According to GGA-PBEsol, HfPdIn (space group P6_3/mmc) has a lowest optical phonon at the zone centre (negative if imaginary) of 72.54 cm⁻¹, a resistivity from phonons at 300 K (in the basal plane) of 51.79 μΩ cm, a resistivity from phonons at 300 K (along c) of 13.05 μΩ cm, an electron-phonon coupling constant λ of 0.560 and an electrons' mean free path at 300 K of 4.625 nm.